Relaxed structures from a DFT study of O on P's site in GaAl3P4 (P-43m)

They can include metastable forms and reference structures, such as a clean host or a free molecule. Learned potentials proposed many of the starting structures, and made any amorphous part.

A periodic cell (Al18Ga6OP23, charge +1), relaxed in r2SCAN:
48
Lattice="-5.4726 -5.4726 5.4726 -5.4726 5.4726 5.4726 -5.4726 0 -10.9453" pbc="T T T"
P -6.884 -1.414 -9.528
Al -8.217 -0.025 -8.126
P -6.751 1.395 -6.918
P -9.55 -1.469 -6.724
Ga -5.495 -0.016 -5.492
Al -8.163 2.725 -5.476
Al -8.319 -2.868 -5.193
P -12.202 -1.463 -4.088
P -6.849 -1.38 -4.087
P -9.573 1.368 -4.105
O -9.29 -3.819 -3.825
Al -10.662 -2.863 -2.86
Al -13.609 -0.031 -2.751
Al -2.792 0.019 -2.774
Al -8.187 0.018 -2.726
Al -10.944 2.723 -2.692
P -9.569 4.22 -1.474
P -6.852 -4.078 -1.394
P -9.543 -1.381 -1.387
P -4.099 -1.362 -1.37
P -6.837 1.4 -1.369
P -12.389 1.387 -1.287
Al -8.224 2.8 -0.062
Al -8.189 -2.725 0.013
Ga -10.952 -0.018 -0.033
Ga -5.483 0 -0.008
P -9.632 -4.064 1.35
P -9.572 1.384 1.312
P -6.814 -1.378 1.391
P -12.402 -1.259 1.37
P -4.099 1.324 1.396
P -6.865 4.125 1.356
Al -13.805 0.28 2.599
Al -10.994 -2.67 2.729
Al -5.417 -2.749 2.736
Al -8.208 0.014 2.711
Al -10.922 2.74 2.727
Al -5.502 2.714 2.695
P -6.869 -4.077 4.079
P -9.562 -1.367 4.098
P -6.838 1.362 4.101
P -4.067 4.064 4.066
Ga -5.764 5.169 5.192
Ga -10.966 -0.013 5.436
Al -8.22 -2.738 5.515
Ga -5.47 -0.011 5.47
Al -8.24 2.701 5.457
P -9.565 1.313 6.835

A periodic cell (Al18Ga6OP23, charge -1), relaxed in r2SCAN:
48
Lattice="-5.4726 -5.4726 5.4726 -5.4726 5.4726 5.4726 -5.4726 0 -10.9453" pbc="T T T"
Al -8.166 -0.06 -8.198
P -6.701 1.377 -6.961
P -9.559 -1.417 -6.776
Al -8.147 2.703 -5.557
Ga -5.423 0.007 -5.5
Al -8.319 -2.72 -5.208
Ga -10.641 5.279 -5.173
P -12.242 -1.405 -4.097
P -6.81 -1.305 -4.097
P -9.579 1.384 -4.111
O -9.23 -3.44 -3.762
Al -10.673 -2.718 -2.848
Al -5.51 -2.746 -2.736
Al -8.195 0.044 -2.727
Al -2.688 0.015 -2.678
Al -11.034 2.698 -2.682
P -9.599 4.165 -1.491
P -4.112 -1.392 -1.381
P -6.832 1.394 -1.353
P -9.547 -1.316 -1.337
P -12.459 1.371 -1.253
Al -8.25 2.793 -0.066
Al -8.179 -2.758 -0.028
Ga -10.995 -0.007 0.009
Ga -5.462 -0.026 0.001
P -9.596 1.39 1.334
P -6.877 4.102 1.344
P -9.557 -4.084 1.388
P -6.818 -1.415 1.386
P -12.418 -1.312 1.356
P -4.081 1.322 1.37
Al -14.159 0.234 2.25
Al -10.989 -2.691 2.712
Al -8.229 -0.02 2.697
Al -5.496 2.697 2.681
Al -5.462 -2.808 2.79
P -12.463 1.317 3.94
P -4.105 3.989 4.035
P -9.568 -1.395 4.098
P -6.865 1.343 4.068
P -6.704 -4.218 4.244
Ga -11.039 -0.005 5.376
Al -8.152 -2.788 5.468
Ga -5.476 0.008 5.456
Al -8.256 2.677 5.459
P -9.622 1.295 6.81
P -6.906 3.987 6.839
Al -8.225 -0.063 8.214

A periodic cell (Al18Ga6OP23, atomic moments summing to 0.5 μB), relaxed in r2SCAN:
48
Lattice="-5.4726 -5.4726 5.4726 -5.4726 5.4726 5.4726 -5.4726 0 -10.9453" pbc="T T T"
Al -8.207 -0.061 -8.166
P -6.761 1.377 -6.933
P -9.557 -1.47 -6.738
Ga -5.49 -0.009 -5.504
Al -8.189 2.736 -5.527
Al -8.322 -2.858 -5.194
P -12.212 -1.464 -4.093
P -6.845 -1.368 -4.095
P -9.579 1.378 -4.111
O -9.207 -3.73 -3.744
Al -10.662 -2.859 -2.86
Al -2.776 0.011 -2.763
Al -13.642 -0.064 -2.74
Al -8.197 0.022 -2.738
Al -10.995 2.733 -2.718
P -9.585 4.204 -1.488
P -6.853 -4.082 -1.389
P -9.547 -1.372 -1.383
P -4.104 -1.376 -1.38
P -6.841 1.392 -1.374
P -12.402 1.371 -1.289
Al -8.23 2.797 -0.072
Al -8.198 -2.728 0.012
Ga -10.96 -0.016 -0.028
Ga -5.476 -0.01 -0.009
P -9.574 1.386 1.317
P -6.872 4.108 1.349
P -9.629 -4.074 1.35
P -6.818 -1.386 1.387
P -12.417 -1.272 1.356
P -4.1 1.324 1.383
Al -13.812 0.283 2.596
Al -11.001 -2.675 2.719
Al -8.214 0.001 2.711
Al -10.935 2.74 2.725
Al -5.499 2.711 2.701
Al -5.451 -2.777 2.756
P -6.866 -4.132 4.082
P -9.57 -1.379 4.097
P -6.849 1.349 4.093
P -4.117 4.059 4.055
Ga -10.965 -0.02 5.445
Ga -5.521 5.394 5.429
Al -8.196 -2.765 5.481
Ga -5.473 -0.017 5.467
Al -8.235 2.701 5.458
P -9.572 1.311 6.835
P -6.89 4.054 6.835

A periodic cell (Al36Ga12OP47, charge +1), relaxed in r2SCAN:
96
Lattice="5.4726 10.9453 5.4726 5.4726 5.4726 -10.9453 -5.4726 10.9453 -5.4726" pbc="T T T"
O 1.67 18.077 -14.745
Al 2.621 16.695 -13.794
Al 2.747 10.934 -13.667
Al 0.031 13.678 -13.672
Al 2.75 21.895 -13.665
P 1.375 15.157 -12.4
P 4.099 12.326 -12.315
P 4.088 17.819 -12.326
P 4.109 23.263 -12.304
Al 2.712 13.724 -10.986
Ga 5.446 16.405 -10.969
Al 2.739 8.209 -10.906
Ga 0.008 10.949 -10.933
Ga 5.468 10.94 -10.947
Al -2.73 13.68 -10.939
Ga -0.007 16.411 -10.94
Al 2.758 19.168 -10.917
Ga 5.479 21.882 -10.936
P 4.217 9.482 -9.559
P 1.377 12.315 -9.565
P 6.842 12.304 -9.57
P -1.373 15.037 -9.561
P 4.087 15.047 -9.589
P 1.372 17.784 -9.577
P 6.816 17.792 -9.596
P 6.85 23.248 -9.565
P 4.116 20.531 -9.549
Al 5.757 8.082 -8.321
Al 8.157 16.391 -8.255
Al 2.731 5.496 -8.192
Al 0.001 8.207 -8.198
Al 2.78 10.894 -8.225
Al -2.724 10.967 -8.21
Al -0.04 13.654 -8.16
Al 5.457 13.67 -8.224
Al 2.723 16.406 -8.205
Al -0.005 19.136 -8.208
Al 5.477 19.15 -8.19
Al 2.74 21.888 -8.19
P 4.209 6.849 -6.928
P 6.873 9.555 -6.851
P 4.102 12.296 -6.855
P 9.533 17.8 -6.881
P 1.381 9.564 -6.843
P 1.356 15.029 -6.837
P 6.824 15.041 -6.848
P 4.095 17.781 -6.84
P 1.366 20.507 -6.839
P 6.856 20.514 -6.821
P 4.116 23.272 -6.839
P -1.46 12.321 -6.732
Ga 10.636 16.109 -5.777
Ga 0.01 5.476 -5.461
Al 2.781 8.183 -5.508
Ga 0.004 10.938 -5.477
Ga 5.462 10.915 -5.492
Al 8.164 13.642 -5.488
Al 2.734 13.664 -5.475
Ga -0.023 16.389 -5.48
Ga 5.459 16.41 -5.469
Al 2.735 19.149 -5.465
Al -2.729 8.207 -5.436
Al -2.852 13.554 -5.184
P 1.379 6.841 -4.091
P 4.105 9.557 -4.112
P -1.455 9.685 -4.094
P 1.366 12.313 -4.097
P 6.831 12.285 -4.102
P -1.381 15.028 -4.07
P 4.101 15.035 -4.101
P 9.538 15.015 -4.08
P 1.366 17.761 -4.112
P 6.835 17.78 -4.1
P 4.106 20.523 -4.092
Al -0.043 8.249 -2.757
Al -0.021 19.115 -2.778
Al 0.035 2.735 -2.73
Al 2.718 5.42 -2.688
Al 2.735 10.934 -2.746
Al 0.025 13.696 -2.712
Al 5.478 13.676 -2.736
Al 2.749 16.418 -2.73
P 4.087 6.824 -1.367
P 1.354 9.573 -1.382
P 4.102 12.31 -1.376
P 6.851 15.049 -1.364
P 1.395 15.057 -1.352
P 4.102 17.798 -1.352
P 1.388 20.488 -1.402
P 1.383 4.007 -1.252
Al 2.717 8.197 -0.01
Ga 5.471 10.939 -0.009
Al 2.752 13.675 0.01
P 4.092 9.569 1.355
P 6.842 12.306 1.367
P 4.121 15.042 1.386

A periodic cell (Al36Ga12OP47, charge -1), relaxed in r2SCAN:
96
Lattice="5.4726 10.9453 5.4726 5.4726 5.4726 -10.9453 -5.4726 10.9453 -5.4726" pbc="T T T"
P 1.35 15.142 -12.432
Al 2.818 8.155 -10.954
Al 2.685 13.753 -11.009
Ga 0.003 16.419 -10.978
Al 2.772 19.145 -10.98
Ga 0.022 10.914 -10.924
P 4.175 9.548 -9.577
P 1.356 12.339 -9.572
P -1.377 15.057 -9.584
P 4.081 15.069 -9.615
P 1.375 17.797 -9.598
P 4.12 20.508 -9.573
Al 5.747 8.245 -8.321
Al 2.782 5.454 -8.217
Al -2.745 10.928 -8.17
Al 2.757 10.933 -8.231
Al -0.071 13.664 -8.165
Al 5.458 13.707 -8.237
Al 2.721 16.419 -8.223
Al 5.497 19.143 -8.205
Al 2.736 21.866 -8.208
Al 5.439 24.606 -8.187
P 4.228 6.884 -6.965
P 1.366 9.585 -6.855
P 4.099 12.326 -6.86
P 1.353 15.037 -6.857
P 6.835 15.051 -6.853
P 6.873 9.634 -6.807
P 4.101 17.784 -6.849
P 1.362 20.505 -6.839
P 6.88 20.491 -6.822
P 4.105 23.213 -6.818
P -1.493 12.353 -6.72
Ga 0.023 5.441 -5.452
Al 2.782 8.193 -5.543
Ga -0.033 10.943 -5.472
Ga 5.454 10.956 -5.465
Al 2.723 13.675 -5.478
Al 8.178 13.661 -5.477
Ga 0.008 16.431 -5.495
Ga 5.478 16.418 -5.471
Al 2.75 19.156 -5.464
Al 2.74 24.597 -5.456
Ga -5.159 10.776 -5.16
Al -2.845 13.716 -5.201
P 1.377 6.863 -4.117
P 4.09 9.565 -4.119
P -1.484 9.667 -4.123
P 1.346 12.325 -4.104
P 6.829 12.298 -4.091
P 4.108 15.033 -4.112
P 9.527 14.964 -4.099
P -1.331 15.107 -4.077
P 1.384 17.771 -4.119
P 6.874 17.773 -4.107
P 4.116 20.514 -4.075
O -3.751 13.003 -3.754
Al -3.214 11.203 -3.217
Al 5.47 8.201 -2.753
Al -0.059 8.28 -2.789
Al 2.722 10.948 -2.754
Al -0.003 19.133 -2.769
Al -0.006 2.685 -2.656
Al 2.718 5.457 -2.719
Al -0.034 13.672 -2.704
Al 5.484 13.683 -2.725
Al 2.739 16.395 -2.738
Al 5.492 19.124 -2.735
P -1.515 12.271 -1.516
P -1.391 6.886 -1.393
P 4.085 6.854 -1.378
P 1.336 9.596 -1.392
P 4.098 12.312 -1.375
P 1.375 15.033 -1.357
P 6.873 15.041 -1.359
P 4.13 17.741 -1.369
P -1.359 17.804 -1.361
P 1.375 20.439 -1.422
P 1.373 4.075 -1.299
Ga -0.078 10.995 -0.081
Ga -0.022 5.508 -0.024
Al 2.712 8.233 -0.014
Ga 5.475 10.946 0.003
Al 2.742 13.67 0.023
Ga 0.012 16.419 0.008
Al 2.758 19.134 -0.036
P 1.363 6.858 1.361
P 4.095 9.579 1.362
P 1.367 12.289 1.365
P 6.838 12.303 1.397
P 4.126 15.018 1.406
P 1.377 17.792 1.375
Al 2.739 16.409 2.737
Al 2.755 5.512 2.751
Al 2.79 10.96 2.789
P 4.24 12.195 4.237

A periodic cell (Al36Ga12OP47, atomic moments summing to 0.4 μB), relaxed in r2SCAN:
96
Lattice="5.4726 10.9453 5.4726 5.4726 5.4726 -10.9453 -5.4726 10.9453 -5.4726" pbc="T T T"
O 1.75 18.164 -14.666
Al 2.616 16.702 -13.8
Al -0.003 13.697 -13.688
P 1.371 15.157 -12.407
P 4.095 12.325 -12.319
P 4.095 17.812 -12.32
P 4.106 23.263 -12.309
Al 2.705 13.725 -10.994
Ga 5.453 16.411 -10.962
Al 2.76 8.189 -10.938
Ga 0.003 10.942 -10.938
Ga -0.007 16.412 -10.944
Al 2.76 19.172 -10.922
Ga 5.478 21.891 -10.938
P 4.212 9.48 -9.563
P 1.374 12.313 -9.57
P 6.841 12.303 -9.572
P -1.377 15.036 -9.566
P 4.085 15.045 -9.592
P 1.375 17.787 -9.579
P 6.824 17.781 -9.59
P 6.845 23.265 -9.57
P 4.118 20.532 -9.548
Al 5.762 8.085 -8.323
Al 2.752 5.462 -8.209
Al -2.74 10.934 -8.19
Al 2.779 10.89 -8.232
Al -0.047 13.648 -8.163
Al 5.458 13.671 -8.223
Al 2.723 16.404 -8.208
Al 8.184 16.396 -8.229
Al -0.007 19.135 -8.21
Al 5.482 19.145 -8.194
Al 2.735 21.89 -8.194
Al 8.209 21.884 -8.206
P 4.207 6.846 -6.934
P 4.099 12.293 -6.857
P 6.823 15.036 -6.852
P 9.544 17.762 -6.87
P 1.378 9.563 -6.848
P 6.866 9.563 -6.844
P 1.355 15.024 -6.843
P 4.095 17.779 -6.843
P 1.364 20.506 -6.84
P 6.856 20.514 -6.824
P 4.113 23.267 -6.839
P -1.465 12.319 -6.736
Ga 0.006 5.47 -5.465
Al -2.745 8.225 -5.471
Al 2.779 8.176 -5.517
Ga -0.001 10.94 -5.478
Ga 5.465 10.92 -5.484
Al 2.734 13.663 -5.476
Al 8.183 13.66 -5.481
Ga 10.893 16.35 -5.52
Ga -0.013 16.395 -5.478
Ga 5.468 16.409 -5.472
Al 2.734 19.147 -5.463
Al 2.733 24.613 -5.463
Al -2.852 13.558 -5.179
P 1.375 6.839 -4.095
P 4.099 9.553 -4.115
P -1.462 9.684 -4.099
P 1.364 12.314 -4.095
P 6.831 12.29 -4.107
P -1.373 15.037 -4.079
P 4.102 15.034 -4.104
P 9.539 15.015 -4.114
P 1.362 17.766 -4.112
P 6.851 17.773 -4.104
P 4.108 20.518 -4.092
Al -0.05 8.251 -2.764
Al -0.014 19.134 -2.759
Al 0.004 2.716 -2.708
Al 2.711 5.416 -2.69
Al 2.734 10.932 -2.746
Al 0.019 13.699 -2.711
Al 5.479 13.673 -2.736
Al -2.721 16.421 -2.719
Al 2.747 16.419 -2.734
Al 5.479 19.14 -2.735
P 4.085 6.822 -1.371
P 1.351 9.571 -1.384
P 4.1 12.307 -1.375
P 6.85 15.045 -1.363
P 1.394 15.057 -1.353
P 4.104 17.794 -1.356
P 1.355 20.488 -1.402
P 1.381 4.005 -1.257
Ga -0.005 5.464 -0.004
Al 2.719 8.197 -0.011
Ga 5.47 10.937 -0.001
Al 2.748 13.673 0.013
P 4.089 9.564 1.354
P 6.838 12.301 1.382
P 4.119 15.04 1.387

A periodic cell (Al18Ga6OP23, charge +1), relaxed in HSE06:
48
Lattice="-5.4726 -5.4726 5.4726 -5.4726 5.4726 5.4726 -5.4726 0 -10.9453" pbc="T T T"
Al -8.216 -0.027 -8.137
P -6.755 1.389 -6.921
P -9.549 -1.466 -6.729
Ga -5.496 -0.013 -5.491
Al -8.165 2.728 -5.481
Al -8.317 -2.861 -5.19
P -12.206 -1.461 -4.084
P -6.849 -1.378 -4.081
P -9.572 1.371 -4.105
O -9.281 -3.812 -3.816
Al -10.658 -2.86 -2.855
Al -2.792 0.015 -2.78
Al -13.613 -0.028 -2.747
Al -8.187 0.024 -2.726
Al -10.949 2.723 -2.695
P -9.575 4.216 -1.473
P -6.853 -4.068 -1.391
P -9.535 -1.381 -1.388
P -4.095 -1.364 -1.371
P -6.835 1.401 -1.369
P -12.387 1.382 -1.282
Al -8.223 2.798 -0.062
Al -8.192 -2.724 0.019
Ga -10.945 -0.019 -0.029
Ga -5.48 0 -0.006
P -9.567 1.388 1.319
P -9.631 -4.064 1.355
P -6.815 -1.377 1.392
P -12.405 -1.258 1.366
P -4.093 1.33 1.391
P -6.864 4.119 1.356
Al -13.801 0.284 2.607
Al -10.995 -2.668 2.729
Al -5.42 -2.749 2.738
Al -8.209 0.012 2.713
Al -10.921 2.743 2.729
Al -5.502 2.705 2.692
P -6.871 -4.085 4.074
P -9.564 -1.368 4.1
P -6.842 1.36 4.102
P -4.072 4.061 4.06
Ga -5.771 5.16 5.178
Ga -10.968 -0.012 5.437
Al -8.214 -2.738 5.508
Ga -5.471 -0.012 5.471
Al -8.244 2.695 5.457
P -9.567 1.315 6.838
P -6.883 4.057 6.879

A periodic cell (Al18Ga6OP23, charge -1), relaxed in HSE06 with forces of up to 0.11 eV/Å left:
48
Lattice="-5.4726 -5.4726 5.4726 -5.4726 5.4726 5.4726 -5.4726 0 -10.9453" pbc="T T T"
Al -8.159 -0.061 -8.196
P -6.698 1.382 -6.963
P -9.562 -1.416 -6.779
Al -8.144 2.711 -5.558
Ga -5.417 0.001 -5.514
Al -8.316 -2.713 -5.207
Ga -10.633 5.279 -5.167
P -12.247 -1.404 -4.098
P -6.803 -1.301 -4.094
P -9.581 1.399 -4.108
O -9.228 -3.427 -3.763
Al -10.672 -2.711 -2.85
Al -5.526 -2.76 -2.725
Al -8.198 0.045 -2.729
Al -2.691 0.027 -2.677
Al -11.034 2.71 -2.673
P -9.571 4.167 -1.499
P -4.114 -1.394 -1.393
P -6.829 1.397 -1.36
P -9.55 -1.311 -1.33
P -12.46 1.374 -1.251
Al -8.249 2.787 -0.061
Al -8.172 -2.761 -0.038
Ga -11.007 -0.009 0.019
Ga -5.464 -0.029 -0.004
P -9.6 1.389 1.342
P -6.883 4.108 1.347
P -9.556 -4.087 1.374
P -6.816 -1.419 1.386
P -12.427 -1.315 1.376
P -4.074 1.314 1.365
Al -14.165 0.242 2.239
Al -10.979 -2.691 2.709
Al -8.225 -0.02 2.698
Al -5.497 2.692 2.671
Al -5.469 -2.814 2.798
P -12.474 1.289 3.94
P -4.116 3.987 4.032
P -9.563 -1.394 4.102
P -6.866 1.35 4.07
P -6.699 -4.233 4.249
Ga -11.039 -0.006 5.377
Al -8.145 -2.794 5.462
Ga -5.475 0.012 5.459
Al -8.266 2.674 5.46
P -9.628 1.29 6.818
P -6.905 3.987 6.83
Al -8.226 -0.062 8.221

A periodic cell (Al18Ga6OP23, net moment 1 μB), relaxed in HSE06 with forces of up to 0.14 eV/Å left:
48
Lattice="-5.4726 -5.4726 5.4726 -5.4726 5.4726 5.4726 -5.4726 0 -10.9453" pbc="T T T"
Al -8.207 -0.061 -8.157
P -6.765 1.385 -6.93
P -9.562 -1.473 -6.736
Ga -5.496 -0.006 -5.504
Al -8.187 2.742 -5.516
Al -8.328 -2.863 -5.193
P -12.217 -1.464 -4.094
P -6.85 -1.372 -4.098
P -9.58 1.381 -4.109
O -9.203 -3.732 -3.747
Al -10.673 -2.857 -2.859
Al -2.778 0.019 -2.767
Al -5.463 -2.727 -2.743
Al -13.635 -0.061 -2.731
Al -8.2 0.02 -2.739
Al -10.992 2.736 -2.717
P -9.586 4.208 -1.487
P -6.854 -4.09 -1.395
P -9.549 -1.378 -1.384
P -4.097 -1.372 -1.378
P -6.848 1.395 -1.374
P -12.4 1.382 -1.286
Al -8.238 2.797 -0.07
Al -8.191 -2.729 0.009
Ga -10.962 -0.015 -0.031
Ga -5.475 -0.004 -0.011
P -9.631 -4.068 1.344
P -9.581 1.387 1.32
P -6.818 -1.38 1.388
P -12.412 -1.268 1.363
P -4.096 1.321 1.388
P -6.877 4.103 1.354
Al -13.816 0.285 2.592
Al -11.001 -2.676 2.721
Al -8.218 0.005 2.713
Al -5.496 2.711 2.705
Al -5.451 -2.777 2.754
P -6.867 -4.129 4.082
P -9.574 -1.375 4.1
P -6.851 1.353 4.095
P -4.113 4.06 4.06
Ga -5.523 5.397 5.431
Al -8.201 -2.765 5.482
Ga -10.97 -0.018 5.453
Ga -5.474 -0.015 5.468
Al -8.236 2.7 5.466
P -9.568 1.304 6.842
P -6.89 4.058 6.841

A periodic cell (Al18Ga6OP23, charge +1), relaxed in DD-RSH-CAM with forces of up to 0.20 eV/Å left:
48
Lattice="-5.4726 -5.4726 5.4726 -5.4726 5.4726 5.4726 -5.4726 0 -10.9453" pbc="T T T"
Al -8.215 -0.027 -8.133
P -6.754 1.392 -6.925
P -9.546 -1.471 -6.727
Ga -5.498 -0.015 -5.489
Al -8.163 2.727 -5.481
Al -8.323 -2.868 -5.184
P -12.206 -1.467 -4.081
P -6.856 -1.385 -4.079
P -9.569 1.374 -4.102
O -9.282 -3.813 -3.817
Al -10.653 -2.866 -2.861
Al -2.791 0.018 -2.778
Al -13.61 -0.028 -2.747
Al -8.187 0.023 -2.727
Al -10.949 2.723 -2.693
P -9.572 4.217 -1.478
P -6.859 -4.067 -1.397
P -9.533 -1.388 -1.394
P -4.091 -1.367 -1.374
P -6.839 1.405 -1.373
P -12.391 1.386 -1.282
Al -8.225 2.8 -0.064
Al -8.192 -2.725 0.019
Ga -10.944 -0.021 -0.032
Ga -5.48 0 -0.007
P -9.565 1.391 1.32
P -9.63 -4.062 1.358
P -6.817 -1.381 1.395
P -12.41 -1.257 1.368
P -4.091 1.331 1.395
P -6.867 4.117 1.359
Al -13.808 0.289 2.6
Al -10.997 -2.665 2.728
Al -5.418 -2.749 2.738
Al -8.209 0.012 2.713
Al -10.921 2.742 2.728
Al -5.5 2.707 2.693
P -6.871 -4.079 4.073
P -9.561 -1.371 4.098
P -6.845 1.365 4.098
P -4.066 4.059 4.059
Ga -5.765 5.165 5.184
Ga -10.97 -0.011 5.436
Al -8.213 -2.738 5.51
Ga -5.471 -0.011 5.471
Al -8.242 2.697 5.46
P -9.563 1.316 6.841
P -6.885 4.056 6.886

A periodic cell (Al18Ga6OP23, charge -1), relaxed in DD-RSH-CAM with forces of up to 0.27 eV/Å left:
48
Lattice="-5.4726 -5.4726 5.4726 -5.4726 5.4726 5.4726 -5.4726 0 -10.9453" pbc="T T T"
Al -8.158 -0.06 -8.193
P -6.698 1.385 -6.967
P -9.559 -1.42 -6.78
Al -8.141 2.712 -5.557
Ga -5.417 -0.002 -5.514
Al -8.323 -2.718 -5.202
Ga -10.636 5.287 -5.17
P -12.248 -1.408 -4.095
P -6.809 -1.306 -4.092
P -9.578 1.404 -4.105
O -9.229 -3.43 -3.764
Al -10.667 -2.716 -2.856
Al -5.526 -2.76 -2.726
Al -8.199 0.045 -2.729
Al -2.691 0.026 -2.678
Al -11.033 2.711 -2.671
P -9.565 4.165 -1.503
P -4.112 -1.397 -1.395
P -6.832 1.4 -1.362
P -9.548 -1.316 -1.335
P -12.464 1.378 -1.251
Al -8.25 2.788 -0.061
Al -8.172 -2.763 -0.039
Ga -11.008 -0.012 0.018
Ga -5.464 -0.028 -0.003
P -9.598 1.39 1.344
P -6.884 4.106 1.35
P -9.553 -4.086 1.376
P -6.819 -1.423 1.388
P -12.431 -1.316 1.383
P -4.071 1.317 1.369
Al -14.165 0.248 2.239
Al -10.978 -2.691 2.708
Al -8.226 -0.021 2.697
Al -5.497 2.693 2.672
Al -5.468 -2.814 2.797
P -12.478 1.289 3.935
P -4.114 3.988 4.033
P -9.559 -1.397 4.101
P -6.869 1.353 4.067
P -6.702 -4.231 4.245
Ga -11.04 -0.005 5.375
Al -8.145 -2.794 5.463
Ga -5.475 0.013 5.458
Al -8.265 2.676 5.46
P -9.624 1.291 6.821
P -6.905 3.988 6.832
Al -8.223 -0.061 8.222

A periodic cell (Al18Ga6OP23, net moment 1 μB), relaxed in DD-RSH-CAM with forces of up to 0.32 eV/Å left:
48
Lattice="-5.4726 -5.4726 5.4726 -5.4726 5.4726 5.4726 -5.4726 0 -10.9453" pbc="T T T"
Al -8.206 -0.06 -8.153
P -6.765 1.389 -6.933
P -9.558 -1.477 -6.735
Ga -5.498 -0.008 -5.503
Al -8.185 2.742 -5.514
Al -8.335 -2.87 -5.189
P -12.217 -1.468 -4.09
P -6.857 -1.379 -4.097
P -9.577 1.383 -4.107
O -9.204 -3.734 -3.749
Al -10.669 -2.864 -2.866
Al -2.776 0.02 -2.765
Al -5.465 -2.728 -2.744
Al -13.632 -0.06 -2.73
Al -8.201 0.019 -2.739
Al -10.991 2.737 -2.715
P -9.583 4.209 -1.491
P -6.861 -4.09 -1.402
P -9.548 -1.385 -1.39
P -4.095 -1.375 -1.381
P -6.852 1.398 -1.378
P -12.403 1.386 -1.287
Al -8.24 2.799 -0.071
Al -8.191 -2.73 0.008
Ga -10.961 -0.017 -0.034
Ga -5.476 -0.004 -0.011
P -9.629 -4.066 1.347
P -9.579 1.389 1.321
P -6.82 -1.384 1.391
P -12.416 -1.267 1.366
P -4.094 1.324 1.393
P -6.88 4.102 1.357
Al -13.823 0.289 2.584
Al -11.002 -2.674 2.72
Al -8.218 0.005 2.712
Al -5.496 2.714 2.706
Al -5.448 -2.777 2.755
P -6.865 -4.127 4.083
P -9.571 -1.377 4.098
P -6.854 1.356 4.091
P -4.109 4.061 4.061
Ga -5.515 5.403 5.438
Al -8.2 -2.765 5.484
Ga -10.971 -0.017 5.451
Ga -5.475 -0.015 5.468
Al -8.234 2.702 5.467
P -9.564 1.306 6.844
P -6.89 4.059 6.845
